At the DFT-LDA level, the (001) surface of tetragonal LaC2 in I4/mmm (13.1 Å film) (remark: doubtful: it includes the strain energy of another functional's geometry) shows a specific surface energy of 1.06 J/m^2.
At the GGA-PBEsol level, the (100) facet of CoNiSi4 in C2/m, No. 12 (12.3 Å film) shows a specific surface energy of 1.54 J/m^2.